DFT (PBEsol) predicts that Nb4Ge3C (space group P-43m) has a density of 5.996 g/cm³, a mean distance to the nearest neighbour of 2.215 Å, a lattice constant a of 5.502 Å and a mean distance from the Nb site to its first shell of neighbours of 2.031 Å. MACE-MPA-0 (machine-learned potential) predicts that Ge4WSnO8 (space group P2/m, #10) (remark: doubtful: it relaxed to a cell whose proportions differ from the given one's by over 8%; without LO-TO splitting) has a highest zone-center phonon of 628 cm-1. DFT (PBE) gives a nanosheet of indium(II) selenide (InSe) a lattice constant a of 4.069 Å, a mean distance to the nearest neighbour of 2.675 Å and a height between the outermost atoms of 5.375 Å. LAK gives monoclinic aluminum orthoniobate (space group C2/m, #12) (+2.4% [100] uniaxial strain, lateral dimensions fixed) a calculated band gap of 4.2 eV. DFT (PBEsol) predicts that WNbAl10 (space group P312, #149) has a density of 4.868 g/cm³, a mean distance to the nearest neighbour of 2.754 Å, a lattice constant a of 4.913 Å, a lattice constant c of 8.920 Å and a mean distance from the Nb site to its 12 nearest neighbours of 2.811 Å. r2SCAN+D3(BJ) predicts that InGaAs2 (space group P3m1) has an elastic constant C44 of 29.18 GPa, a Poisson's ratio (Hill average) of 0.269, a Vickers hardness (empirical estimate) of 5.283 GPa, a longitudinal speed of sound in a polycrystal of 4.485 km/s, a transverse speed of sound in a polycrystal of 2.522 km/s and an elastic Debye temperature of 284.8 K. DFT-LDA predicts that IrAu (space group Pm-3m) has a magnetic moment of 0.0 μB/atom. r2SCAN+SOC gives Hf2Ta5N7 (space group C2/m, #12) (remark: doubtful: it includes the strain energy of another functional's geometry) a formation energy of -1.2 eV/atom. MACE-MPA-0 (machine-learned potential) predicts that MgCdZn2Te4 (space group P3m1, #156) has an elastic constant C44 of 13.10 GPa, a Poisson's ratio (Hill average) of 0.325, a longitudinal speed of sound in a polycrystal of 3.514 km/s, a transverse speed of sound in a polycrystal of 1.790 km/s and an elastic Debye temperature of 186.7 K. EAM (force field) gives Au2Pb (space group Fd-3m) (-2% biaxial strain in the (001) plane) a lowest optical phonon at the zone centre (negative if imaginary) of 43.98 cm⁻¹. rev-vdW-DF2 predicts that H2S (space group P42nm) (remark: doubtful) has a hole mass (harmonic mean over directions) of 1.230 m_e. DFT-LDA predicts that PbZnS2 (space group P3m1, #156) has a lowest optical phonon at the zone centre (negative if imaginary) of 27.32 cm⁻¹.